Calculated properties

Crystal & Symmetry & Case & Method & Remark & Result \\
\hline
CsFrAt2 & P4/mmm & +1.6% (001) biaxial strain & r2SCAN+rVV10+SOC & - & average volume per atom 52.5 Å³/atom \\
AlBiO4 & Cmmm & - & r2SCAN & - & mass per unit volume 7.421 g cm⁻³; mean NN distance 1.943 angstrom; length of lattice vector a 6.471 angstrom; b lattice parameter 6.556 angstrom; unit-cell edge length c 3.164 angstrom; ⟨d⟩ from the Al site to its 6 NNs 1.938 angstrom \\
ZrTiC & P3m1 & - & HSE06 & - & computed bandgap 0.00 eV \\
ordered Mg0.25Zn0.75O & P-43m & - & PBEsol & - & formation energy from the elements -1.76 eV/atom \\
Na2YAgI2Br4 & P1 & - & WC & - & formation energy from the elements -1.47 eV/atom \\
Rb2AsPSe6 & Imm2 & - & PET-OMat-S (machine-learned potential) & - & average volume per atom 34.7 Å³/atom \\
ordered Ga0.75Al0.25As & Amm2 & - & PBEsol & - & lowest q = 0 optical phonon frequency ν_opt (minus sign if imaginary) 57.44 cm^-1; mean κ_lat (T = 300 K) 28.81 W m-1 K-1; average κ_L at 300 K (isotopically pure) 29.23 W m-1 K-1 \\
Al3Ga2InP6 & P-4m2 & under 1 GPa & r2SCAN & without LO-TO splitting & ω_max(Γ) 474 cm^-1 \\